First-principles data

compound	symmetry	system	theory	result
LiNbO3-type ZnSnO3	R3c	-	MACE-MPA-0 (machine-learned potential)	total energy with respect to the R32 structure -18.06 meV per atom
OsBC	P63mc	-	DFT (PBE)	mean atomic volume 9 Å³/atom
scandium zinc aluminum oxide (ScZnAlO4)	R3m	biaxial ε∥ = -2%, (0001) plane	rigid-ion Morse (force field)	mean atomic volume 10 Å³/atom
ordered Cd0.25Zn0.75S	P-43m	-	r2SCAN+D3(BJ)	mean atomic volume 21 Å³/atom